First-principles data

Formula & System & Theory & Remark & Result \\
\hline
near-interface Ga vacancy, Si$_3$N$_4$ on the polar faces of Al$_{0.25}$Ga$_{0.75}$N & depth 0.7 Å into Al$_{0.25}$Ga$_{0.75}$N from interface 1 (metal-face Al$_{0.25}$Ga$_{0.75}$N(0001)/Si$_3$N$_4$ interface), bonded to 4 N & hybrid DFT (HSE06) & one site in one model; this method missed its lab check & vertical level above valence band of Al0.25Ga0.75N (charge -2 to -3) 3.71 eV; relaxation energy after the vertical transition (charge -2 to -3) 0.88 eV; vertical level above valence band of Al0.25Ga0.75N (charge -3 to -2) 2.09 eV; relaxation energy after the vertical transition (charge -3 to -2) 0.74 eV; mass-weighted displacement ΔQ between the charge states (-2/-3) 1.3 amu^½ Å \\
a Ga vacancy near the interface of SiO2 on the polar faces of Al0.25Ga0.75N & 5.8 Å into the Al0.25Ga0.75N from interface 1, the metal face, (0001), of Al0.25Ga0.75N against SiO2, at a site bonded to 4 N & hybrid DFT (HSE06) & one site in one model; the defect moves or rebonds away from this site; not converged with the cell's size; an unsure charge correction; this method missed its lab check; includes rebonding & vertical level above valence band of Al0.25Ga0.75N (charge +3 to +2) 2.26 eV; relaxation energy after the vertical transition (charge +3 to +2) 1.40 eV; vertical level above valence band of Al0.25Ga0.75N (charge +2 to +3) -0.06 eV; relaxation energy after the vertical transition (charge +2 to +3) 0.91 eV; mass-weighted displacement ΔQ between the charge states (+3/+2) 12.8 amu^½ Å \\